Q: What does rev-vdW-DF2//r²SCAN+rVV10 give for the reaction [C4H12NSi]* + Ru(dmbd)(CO)3 → [C4H12NSi]Ru(dmbd)(CO)2* + CO (Ru(dmbd)(CO)3 = tricarbonyl(2,3-dimethylbutadiene)ruthenium) at a full inhibitor layer of bis(dimethylamino)dimethylsilane (bound by SiMe2(NMe2)2 + H* → SiC4H12N* + C2H7N; 2.1 per nm²), less one molecule per cell, on a-SiO₂ slab with 4.1 surface OH per nm² (surface cell area 1.45 nm²) (remark: not checked against measurements; a higher saddle may lie on the way; an unconfirmed saddle; one patch of a glass that a learned potential made; the reference layer relaxed to a lower form; the slab has a lower form)?
A: The energy of the transition state with respect to the separated reactants is 1.29 eV and the activation energy Ea referenced to the adsorbed state is 1.83 eV.